Computed values

* an O vacancy near the interface of amorphous Al2O3 on monolayer MoS2, 6.2 Å into the amorphous Al2O3 from interface 1, at a site bonded to 3 Al: TASK (remark: one site in one model; a nearby site is lower; a lower state of another sort isn't counted; includes a wider rearrangement of the stack; not converged with the cell's size; a lower structure may be missing; the same calculation in HSE06 missed its lab check) effective Hubbard correlation energy U of the defect at charge +1 -1.67 eV